Simulation summary

binary-encounter-Bethe (BEB) theory on G0W0 levels//ωB97X-D3(BJ) predicts that gaseous InMe3(thf) (name: trimethyl(tetrahydrofuran)indium) (remark: this method missed its lab check) has a peak total electron-impact ionization cross section of 27.5 Å².

binary-encounter-Bethe (BEB) theory on G0W0 levels//ωB97X-D3(BJ) gives gaseous Si2H5 (name: disilanyl radical) (remark: this method missed its lab check) a peak total electron-impact ionization cross section of 9.47 Å².

binary-encounter-Bethe (BEB) theory on G0W0 levels//ωB97X-D3(BJ) predicts that gaseous BMe2(NCO) (name: (isocyanato)dimethylborane) (remark: this method missed its lab check) has a peak total electron-impact ionization cross section of 12.6 Å².

binary-encounter-Bethe (BEB) theory on Hartree-Fock orbitals with an ωB97M-V threshold predicts that gaseous AsOF3 (name: trifluorooxoarsenic) (remark: this method missed its lab check) has a peak total electron-impact ionization cross section of 6.54 Å².